Computed values

I adsorbed on clean Si(100)-p(2×2) with tilted dimers, 1.7 atoms/nm², reaction 1/2 I2(g) → I(surface), 1.18 nm^2 surface supercell
functional: RPA@PBEsol//r2SCAN+rVV10
remark: r2SCAN+rVV10 missed its lab check on metals
mean reaction energy between zero coverage and this coverage: -1.91 eV

initially bare 4H-SiC(11-20), after adsorbing 7.5 S per nm², reaction H2S(g) → S(surface) + H2(g), 1.07 nm² cell
functional: RPA@PBEsol//r2SCAN+rVV10
remark: r2SCAN+rVV10 missed its lab check on metals
mean reaction energy between zero coverage and this coverage: -1.32 eV